## HfO2, recoiling Hf atom, baddeleyite, monoclinic angle β = 99°, a < b < c, 7 O nearest neighbours, 192-atom box at 0 K, PKA kicked along [-1 -0.09 0.02], 47° off the direction to a bonded neighbour, path passing 0.8 Å from the O atom 3.5 Å in front
r²SCAN molecular dynamics results
remark: this method missed its lab check in oxides; from the kinematics of one head-on collision with a free atom
minimum Xe ion energy to give the threshold recoil (for any lasting damage): 50.3 eV
minimum electron energy to give the threshold recoil (for any lasting damage): 1570 keV